Task: estimate the r²SCAN result for the La-Y-Ir compound La3Y2Ir2 in C2/m.
Answer: calculated VBM–CBM gap 0.00 eV

Q: What does HSE06 give for K2NaOCl in Amm2?
A: The calculated VBM–CBM gap is 2.73 eV.